palmierite-type Ba3Nb2O8 [No. 166] | r²SCAN | volumetric mass density: 5.32 g/cc | energy above the convex hull of competing phases: 24 meV atom⁻¹ | crystal binding energy relative to isolated atoms: 6.37 eV per atom
β-Ga2O3/β-AlGaO3 heterojunction, pseudomorphic on β-Ga2O3(010) | a dielectric-dependent hybrid+SOC | CBM of β-AlGaO3 relative to β-Ga2O3: 1.06 eV | theoretical band gap of β-Ga2O3: 5.04 eV | theoretical band gap of β-AlGaO3: 6.12 eV
Pm-3m NdCd(110) on P42/mnm ZnF2(110) | r2SCAN+rVV10 | shortest film–substrate distance: 2.36 Å | interfacial dipole shift: -1.79 eV
Ba2MgWO6 (110) [Fm-3m]/CdTe (110) [F-43m] stack | r2SCAN+rVV10 with HSE06 band edges | VBM of Ba2MgWO6 relative to CdTe: -2.34 eV | CBM of Ba2MgWO6 relative to CdTe: 0.656 eV
CdTe (110) [F-43m] with a Ti (10-10) [P6_3/mmc] overlayer | r2SCAN+rVV10 (remark: this method failed a lab check: work of separation) | W_sep: 1.98 J m-2
Sb2Se3 (101) [Pnma] with a Bi2O2Se (103) [I4/mmm] overlayer | r2SCAN+rVV10 | W_sep: 0.504 J m-2 | shortest film–substrate distance: 2.68 Å | interfacial dipole shift: -0.492 eV
ScTaO4 (11-1) [P2/c] contacted by In (110) [I4/mmm] | r2SCAN+rVV10 with HSE06 band edges (remark: this method failed a lab check: a barrier's change between two metals on one substrate) | electron barrier height: 1.39 eV | hole barrier height: 4.40 eV
I4/mmm NbPd3(001) on Fm-3m NaCl(100), fit 2 | r2SCAN+rVV10 with HSE06 band edges (remark: this method failed a lab check: a barrier's change between two metals on one substrate) | electron barrier height: 2.27 eV | hole barrier height: 4.42 eV
CoReV2 [No. 123] | r²SCAN | magnetic moment per atom: 0.00 μ_B/atom
TiSi [Cmcm] | r²SCAN | magnetic moment per atom: 0.00 μ_B/atom
AlInN2 (110) [Pmc2_1] [wurtzite (10-10)]/Ca2GeO4 (100) [Pnma] stack | r2SCAN+rVV10 with HSE06 band edges | VBM of AlInN2 relative to Ca2GeO4: 1.99 eV | CBM of AlInN2 relative to Ca2GeO4: -0.944 eV
SrF2 (111) [Fm-3m] contacted by Ti3Se4 (10-10) [P6_3/m] | r2SCAN+rVV10 with HSE06 band edges (remark: this method failed a lab check: a barrier's change between two metals on one substrate) | electron barrier height: 2.10 eV | hole barrier height: 6.97 eV
SrO (100) [Fm-3m] contacted by Ca (100) [Fm-3m] | r2SCAN+rVV10 with HSE06 band edges (remark: this method failed a lab check: a barrier's change between two metals on one substrate) | electron barrier height: -0.0334 eV | hole barrier height: 4.81 eV
Fm-3m Li2S(111) on P-3m1 Ac2O3(0001) | r2SCAN+rVV10 | W_sep: 1.39 J m-2 | shortest film–substrate distance: 1.86 Å | interfacial dipole shift: -0.202 eV
LaY2BiTa2O12 [P2/c] | GGA-PBEsol | volumetric mass density: 7.72 g/cc | energy above the convex hull of competing phases: 27 meV atom⁻¹
P-6m2 ZrTe(10-11) on P63mc GaN(11-20) | r2SCAN+rVV10 with HSE06 band edges (remark: this method failed a lab check: a barrier's change between two metals on one substrate) | electron barrier height: 0.938 eV | hole barrier height: 2.26 eV